* NbN (I41md): r²SCAN+rVV10 calculated minimum direct band gap 0.836 eV